DFT results

HSE06 on r²SCAN geometries run on In-Ga-Zn oxide (amorphous, 3:1:1 metal atomic ratio), In atom (bonded to 5 O; to 6 O without the defect; 2.36 Å from the defect) at an O vacancy (charge 0; the missing O was bonded to 2 In and 2 Zn; nearest metals Zn at 1.4 Å, Zn at 1.5 Å, In at 2.4 Å, In at 2.6 Å and Zn at 3.6 Å) (remark: such values missed their lab check, which had only other elements; a learned potential made the glass) finished: quadrupole coupling C_Q of ¹¹⁵In = -234 MHz
HSE06 on r²SCAN geometries run on amorphous oxide of In and Ga in the atomic ratio 1:5, In atom (bonded to 6 O; 3.79 Å from the defect) at an O vacancy holding two H (charge 0; as two H on metals; the missing O was bonded to 1 In and 2 Ga; nearest metals Ga at 1.6 Å, Ga at 2.1 Å, In at 2.4 Å, Ga at 3.2 Å and Ga at 3.6 Å) (remark: such values missed their lab check, which had only other elements; a learned potential made the glass) finished: quadrupole coupling C_Q of ¹¹⁵In = -220 MHz
HSE06 on r²SCAN geometries run on In-Ga-Zn oxide (amorphous, 1:4:1 metal atomic ratio), In atom (bonded to 6 O at 2.06 to 2.45 Å), sample 7, generated by quenching, no defect introduced (remark: such values missed their lab check, which had only other elements; a learned potential made the glass) finished: quadrupole coupling C_Q of ¹¹⁵In = 261 MHz
r²SCAN run on amorphous oxide of In and Zn in the atomic ratio 5:1, In atom (bonded to 6 O at 2.16 to 2.32 Å), sample 5, generated by quenching, no defect introduced (remark: such values missed their lab check, which had only other elements; a learned potential made the glass; the sign means little, as η is near 1) finished: quadrupole coupling C_Q of ¹¹⁵In = -124 MHz, field-gradient asymmetry η = 0.96
LAK on r²SCAN geometries run on In-Ga-Zn oxide (amorphous, 3:2:1 metal atomic ratio), In atom (bonded to 6 O; 3.74 Å from the defect) at interstitial H (charge +1; as a hydroxyl; nearest metals Ga at 2.4 Å, Zn at 2.4 Å, Zn at 2.6 Å, In at 2.6 Å and In at 2.7 Å) (remark: such values missed their lab check, which had only other elements; a learned potential made the glass) finished: quadrupole coupling C_Q of ¹¹⁵In = -169 MHz
HSE06 on r²SCAN geometries run on amorphous oxide of In and Ga in the atomic ratio 1:2, In atom (bonded to 6 O; 3.92 Å from the defect) at interstitial H (charge +1; as a hydroxyl; nearest metals In at 2.5 Å, In at 2.5 Å, In at 2.7 Å, Ga at 2.7 Å and Ga at 2.7 Å) (remark: such values missed their lab check, which had only other elements; a learned potential made the glass) finished: quadrupole coupling C_Q of ¹¹⁵In = 338 MHz
r²SCAN run on amorphous oxide of In and Ga in the atomic ratio 1:1, In atom (bonded to 5 O and 1 H; to 4 O without the defect; 1.86 Å from the defect) at interstitial H (charge -1; as H on metal; nearest metals Ga at 1.8 Å, In at 1.9 Å, In at 3.0 Å, In at 3.6 Å and In at 3.7 Å) (remark: such values missed their lab check, which had only other elements; a learned potential made the glass; usually not the lowest form at this charge; includes a lasting rearrangement of the glass) finished: quadrupole coupling C_Q of ¹¹⁵In = 306 MHz, field-gradient asymmetry η = 0.21
r²SCAN run on In-Ga-Zn oxide (amorphous, 1:1:4 metal atomic ratio), In atom (bonded to 5 O at 2.09 to 2.21 Å), sample 5, generated by quenching, no defect introduced (remark: such values missed their lab check, which had only other elements; a learned potential made the glass) finished: quadrupole coupling C_Q of ¹¹⁵In = 254 MHz, field-gradient asymmetry η = 0.45
r²SCAN run on amorphous oxide of In and Ga in the atomic ratio 3:1, In atom (bonded to 6 O; 3.91 Å from the defect) at interstitial H (charge -1; as H on metal; nearest metals In at 1.8 Å, In at 2.3 Å, Ga at 2.4 Å, Ga at 2.6 Å and Ga at 2.9 Å) (remark: such values missed their lab check, which had only other elements; a learned potential made the glass; it may ionize in a larger cell; usually not the lowest form at this charge; the sign means little, as η is near 1) finished: quadrupole coupling C_Q of ¹¹⁵In = -171 MHz, field-gradient asymmetry η = 1
HSE06 on r²SCAN geometries run on amorphous In-Ga oxide (In:Ga = 2:1), In atom (bonded to 5 O; to 6 O without the defect; 2.40 Å from the defect) at an O vacancy (charge 0; the missing O was bonded to 2 In and 1 Ga; nearest metals Ga at 1.7 Å, In at 1.9 Å, In at 2.4 Å, In at 3.0 Å and Ga at 3.1 Å) (remark: such values missed their lab check, which had only other elements; a learned potential made the glass) finished: quadrupole coupling C_Q of ¹¹⁵In = -197 MHz
HSE06 on r²SCAN geometries run on In-Ga-Zn oxide (amorphous, 10:1:1 metal atomic ratio), In atom (bonded to 5 O; 2.62 Å from the defect) at interstitial H (charge -1; as H on metal; nearest metals In at 1.8 Å, In at 2.6 Å, In at 2.9 Å, In at 3.0 Å and In at 3.1 Å) (remark: such values missed their lab check, which had only other elements; a learned potential made the glass; the structure isn't a minimum in HSE06; usually not the lowest form at this charge) finished: quadrupole coupling C_Q of ¹¹⁵In = -170 MHz
r²SCAN run on In-Ga-Zn oxide (amorphous, 2:1:3 metal atomic ratio), In atom (bonded to 5 O; 2.55 Å from the defect) at interstitial H (charge +1; as a hydroxyl; nearest metals In at 2.5 Å, In at 2.6 Å, Ga at 2.6 Å, Zn at 2.7 Å and In at 2.7 Å) (remark: such values missed their lab check, which had only other elements; a learned potential made the glass) finished: quadrupole coupling C_Q of ¹¹⁵In = 252 MHz, field-gradient asymmetry η = 0.67
r²SCAN run on In-Ga-Zn oxide (amorphous, 4:1:1 metal atomic ratio), In atom (bonded to 5 O; 2.80 Å from the defect) at interstitial H (charge +1; as a hydroxyl; nearest metals Ga at 2.7 Å, Ga at 2.7 Å, In at 2.8 Å, In at 2.8 Å and In at 3.0 Å) (remark: such values missed their lab check, which had only other elements; a learned potential made the glass) finished: quadrupole coupling C_Q of ¹¹⁵In = 163 MHz, field-gradient asymmetry η = 0.37
LAK on r²SCAN geometries run on amorphous oxide of In and Zn in the atomic ratio 2:1, In atom (bonded to 5 O; 2.51 Å from the defect) at an O vacancy (charge +2; the missing O was bonded to 3 In and 1 Zn; nearest metals Zn at 2.1 Å, In at 2.4 Å, In at 2.5 Å, In at 3.0 Å and Zn at 3.7 Å) (remark: such values missed their lab check, which had only other elements; a learned potential made the glass; includes a lasting rearrangement of the glass) finished: quadrupole coupling C_Q of ¹¹⁵In = -385 MHz
LAK on r²SCAN geometries run on In-Ga-Zn oxide (amorphous, 1:1:2 metal atomic ratio), In atom (with a share of the trapped electrons; neighbours O at 2.14, 2.24, 2.25 and 2.50 Å; nearest metal Zn at 2.92 Å; 3.23 Å from the defect) at interstitial H (charge -1; as a hydroxyl; nearest metals Zn at 2.4 Å, Zn at 2.5 Å, Zn at 2.5 Å, Ga at 2.5 Å and Zn at 2.9 Å) (remark: such values missed their lab check, which had only other elements; a learned potential made the glass; it may ionize in a larger cell; metals trap two of the electrons, and in HSE06 such forms are almost never as stable as charge +1) finished: quadrupole coupling C_Q of ¹¹⁵In = -286 MHz, field-gradient asymmetry η = 0.28
r²SCAN run on amorphous InGaZnO4 of low density (5.53 g/cm³), In atom (with a share of the trapped electrons; neighbours O at 2.18, 2.20, 2.29, 2.33 and 2.41 Å; nearest metal In at 3.11 Å; 1.89 Å from the defect) at an O vacancy with one H 2.6 Å away (charge -1; as H on metal; the missing O was bonded to 2 In and 1 Zn; the metals nearest to the vacant site are In at 1.5 Å, In at 1.9 Å, Zn at 3.3 Å, Zn at 3.4 Å and Zn at 3.5 Å) (remark: such values missed their lab check, which had only other elements; a learned potential made the glass; the structure isn't a minimum in HSE06; metals trap two of the electrons, and in HSE06 such forms are almost never as stable as charge +1) finished: quadrupole coupling C_Q of ¹¹⁵In = 157 MHz, field-gradient asymmetry η = 0.73
LAK on r²SCAN geometries run on a-In2O3, In atom (bonded to 5 O; 3.96 Å from the defect) at an O vacancy (charge +2; the missing O was bonded to 4 In; nearest metals In at 2.1 Å, In at 2.1 Å, In at 2.6 Å, In at 3.0 Å and In at 3.5 Å) (remark: such values missed their lab check, which had only other elements; a learned potential made the glass) finished: quadrupole coupling C_Q of ¹¹⁵In = -129 MHz
HSE06 on r²SCAN geometries run on amorphous In-Zn oxide (In:Zn = 1:3), In atom (with a share of the trapped electrons; neighbours O at 2.11, 2.31, 2.34 and 2.34 Å; nearest metal Zn at 2.61 Å; 2.2 Å from the defect) at an O vacancy holding one H (charge -1; as H on metal; the missing O was bonded to 1 In and 3 Zn; nearest metals Zn at 1.9 Å, Zn at 2.1 Å, Zn at 2.1 Å, In at 2.2 Å and Zn at 3.1 Å) (remark: such values missed their lab check, which had only other elements; a learned potential made the glass; it may ionize in a larger cell; metals trap two of the electrons, and in HSE06 such forms are almost never as stable as charge +1) finished: quadrupole coupling C_Q of ¹¹⁵In = -268 MHz, field-gradient asymmetry η = 0.34
r²SCAN run on amorphous oxide of In and Zn in the atomic ratio 1:1, In atom (with a share of the trapped electrons; neighbours O at 2.15, 2.29, 2.29, 2.36 and 2.38 Å; nearest metal Zn at 2.79 Å; 3.97 Å from the defect) at an O vacancy holding one H (charge -1; as H on metal; the missing O was bonded to 1 In and 2 Zn; nearest metals Zn at 1.8 Å, In at 2.4 Å, Zn at 2.4 Å, In at 3.4 Å and Zn at 3.7 Å) (remark: such values missed their lab check, which had only other elements; a learned potential made the glass; it may ionize in a larger cell; metals trap two of the electrons, and in HSE06 such forms are almost never as stable as charge +1) finished: quadrupole coupling C_Q of ¹¹⁵In = 211 MHz, field-gradient asymmetry η = 0.34
r²SCAN run on In-Ga-Zn oxide (amorphous, 1:2:1 metal atomic ratio), In atom (bonded to 6 O at 2.12 to 2.30 Å), sample 6, generated by quenching, no defect introduced (remark: such values missed their lab check, which had only other elements; a learned potential made the glass; the sign means little, as η is near 1) finished: quadrupole coupling C_Q of ¹¹⁵In = 185 MHz, field-gradient asymmetry η = 0.95
r²SCAN run on In-Ga-Zn oxide (amorphous, 2:3:1 metal atomic ratio), In atom (bonded to 5 O at 2.08 to 2.25 Å), sample 5, generated by quenching, no defect introduced (remark: such values missed their lab check, which had only other elements; a learned potential made the glass) finished: quadrupole coupling C_Q of ¹¹⁵In = -258 MHz, field-gradient asymmetry η = 0.65
HSE06 on r²SCAN geometries run on In-Ga-Zn oxide (amorphous, 5:1:3 metal atomic ratio), In atom (bonded to 5 O; 2.58 Å from the defect) at interstitial H (charge -1; as a hydroxyl; nearest metals Zn at 2.3 Å, In at 2.6 Å, Ga at 2.8 Å, In at 2.9 Å and Zn at 3.0 Å) (remark: such values missed their lab check, which had only other elements; a learned potential made the glass; it may ionize in a larger cell; metals trap two of the electrons, and in HSE06 such forms are almost never as stable as charge +1) finished: quadrupole coupling C_Q of ¹¹⁵In = -202 MHz
LAK on r²SCAN geometries run on In-Ga-Zn oxide (amorphous, 5:1:6 metal atomic ratio), In atom (bonded to 4 O; 3.92 Å from the defect) at an O vacancy with one H 2.7 Å away (charge -1; as H on metal; the missing O was bonded to 1 In, 1 Ga and 1 Zn; the metals nearest to the vacant site are Ga at 1.6 Å, Zn at 1.7 Å, In at 2.3 Å, Zn at 3.2 Å and Zn at 3.7 Å) (remark: such values missed their lab check, which had only other elements; a learned potential made the glass; it may ionize in a larger cell; metals trap two of the electrons, and in HSE06 such forms are almost never as stable as charge +1; the sign means little, as η is near 1) finished: quadrupole coupling C_Q of ¹¹⁵In = 257 MHz